RPBE run on TiHfMg₂O₆ (Pmm2, orthorhombic) (remark: doubtful) finished: mh* (harmonic average over directions) = 1.664 m_0
DFT-r2SCAN run on beta-trisilicon tetranitride finished: mh* (harmonic average over directions) = 1.027 m_0